First-principles data

PET-MAD-S 1.6 (machine-learned potential) gives GeF2 (No. 225) (remark: doubtful: it includes the strain energy of another functional's geometry) a formation energy of -1.93 eV per atom. Experiment gives GeF2 (P212121) a formation enthalpy of -157.3 kcal/mol (single crystal, 298 K, fluorine bomb calorimetry).
PET-OMat-S (machine-learned potential) predicts that Se2MoO9 (No. 164) has a lowest optical phonon at the zone centre (negative if imaginary) of -216.7 cm⁻¹.
GGA-PBE predicts that Ni4AgCuBi2 (Pm) has a formation energy of 0.24 eV per atom.
DFT-LDA gives BaSrHf2O6 (P4/mmm) (remark: doubtful: it includes the strain energy of another functional's geometry) a formation energy of -3.82 eV per atom.
rSCAN gives TiBr4 (C2/c) a calculated smallest direct gap of 2.069 eV.
GGA-PBE predicts that HfNb3O8 (No. 71) ((001) in-plane biaxial strain of -1.6%) has a density of states within about 0.4 eV of the Fermi level of 0.446 states/eV per atom.
Stillinger-Weber (force field) predicts that ordered HgS0.5Se0.5 (No. 115) (+1% equibiaxial strain in (001), other strain components zero) (remark: without LO-TO splitting) has a highest zone-center phonon of 332 cm⁻¹.
GGA-PBEsol predicts that Fe2Co3Ni3 (No. 26) (under +5.4% shear between [001] and [010]) has a density of states within about 0.4 eV of the Fermi level of 0.926 states/eV per atom, a spin polarisation near the Fermi level of -43.01 %, a largest spin moment on one atom of 2.650 μB, an energy relative to the unstrained cell of 5.811 meV/atom and a shear stress of 3.159 GPa.